DFT results

Ba₂V₃O₉ (No. 4); r2SCAN+U, with HSE06's ε∞; highest vibration at Γ, with the longitudinal shift: 973 cm⁻¹; static birefringence: 1.17
Cr8O21 (P-1); r2SCAN, with HSE06's ε∞; highest vibration at Γ, with the longitudinal shift: 1097 cm⁻¹
LiCa₂FeN₂ (No. 136); r2SCAN, with HSE06's ε∞; highest vibration at Γ, with the longitudinal shift: 775 cm⁻¹
MgMnO3 (R-3); r2SCAN+U, with HSE06's ε∞; highest vibration at Γ, with the longitudinal shift: 746 cm⁻¹; polar coupling factor 1/ε∞ − 1/ε0: 0.117
Gd₂W₂O₉ (No. 14); r2SCAN+U, with HSE06's ε∞; highest vibration at Γ, with the longitudinal shift: 906 cm⁻¹; static birefringence: 2.33
Li₄Ni₃Sn₃Sb₂O₁₆ (No. 8); r2SCAN+U, with HSE06's ε∞; highest vibration at Γ, with the longitudinal shift: 775 cm⁻¹
Gd₃AlO₆ (No. 36); r2SCAN, with HSE06's ε∞; highest vibration at Γ, with the longitudinal shift: 790 cm⁻¹
double perovskite Ba₂NiMoO₆; r2SCAN+U, with HSE06's ε∞; highest vibration at Γ, with the longitudinal shift: 778 cm⁻¹; largest principal refractive index: 2.21
Li₇W₅O₁₆ (No. 8); r2SCAN+U+rVV10, with HSE06's ε∞; highest vibration at Γ, with the longitudinal shift: 928 cm⁻¹
nickel tungstate (NiWO₄) (No. 13); r2SCAN+U, with HSE06's ε∞; highest vibration at Γ, with the longitudinal shift: 902 cm⁻¹; static birefringence: 1.03
V₅O₁₂ (No. 14); r2SCAN+U, with HSE06's ε∞; highest vibration at Γ, with the longitudinal shift: 1044 cm⁻¹; largest principal refractive index: 2.30
thortveitite-type manganese pyrovanadate; r2SCAN+U, with HSE06's ε∞; highest vibration at Γ, with the longitudinal shift: 1002 cm⁻¹; largest principal refractive index: 2.27
ZnMnSi₂O₆ (No. 15); r2SCAN, with HSE06's ε∞; highest vibration at Γ, with the longitudinal shift: 1112 cm⁻¹; static birefringence: 0.791
Ca₂CuFeO₃Se (No. 129); r2SCAN, with PBEsol+U's ε∞; highest vibration at Γ, with the longitudinal shift: 736 cm⁻¹
trirutile Cr₂WO₆; r2SCAN+U+rVV10, with HSE06's ε∞; highest vibration at Γ, with the longitudinal shift: 867 cm⁻¹; total width of the hyperbolic ranges: 337 cm⁻¹
Fe6Ti4O15 (P-1); r2SCAN+U, with HSE06's ε∞; highest vibration at Γ, with the longitudinal shift: 747 cm⁻¹; largest principal refractive index: 2.63
monoclinic Gd₂MoO₆; r2SCAN+U, with HSE06's ε∞; highest vibration at Γ, with the longitudinal shift: 880 cm⁻¹; static birefringence: 0.996
K₂TlGdI₆ (No. 5); r2SCAN+rVV10, with HSE06's ε∞; highest vibration at Γ, with the longitudinal shift: 152 cm⁻¹
BiCoO(AsO4) (P-1); r2SCAN+U, with HSE06's ε∞; highest vibration at Γ, with the longitudinal shift: 879 cm⁻¹; polar coupling factor 1/ε∞ − 1/ε0: 0.171
mcbirneyite (copper(II) orthovanadate); r2SCAN+U, with HSE06's ε∞; highest vibration at Γ, with the longitudinal shift: 985 cm⁻¹; static birefringence: 0.724
Li₂MnSiS₄ (No. 82); r2SCAN, with HSE06's ε∞; highest vibration at Γ, with the longitudinal shift: 550 cm⁻¹
pyrophanite (manganese titanate) (No. 148); r2SCAN+U, with HSE06's ε∞; highest vibration at Γ, with the longitudinal shift: 763 cm⁻¹; largest principal refractive index: 2.31
SrIrO₄ (No. 15); r2SCAN, with HSE06's ε∞; highest vibration at Γ, with the longitudinal shift: 779 cm⁻¹; static birefringence: 1.07
BaNi₂(AsO₄)₂ (No. 148); r2SCAN+U, with HSE06's ε∞; highest vibration at Γ, with the longitudinal shift: 908 cm⁻¹